First-principles data

Compound & Space group & Case & Theory & Calculated VBM–CBM gap [eV] \\
\hline
hexagonal ordered CoNiSi0.5Ge0.5 & P-6m2, no. 187 & external pressure of 2 GPa & DFT-PBE & 0.00 \\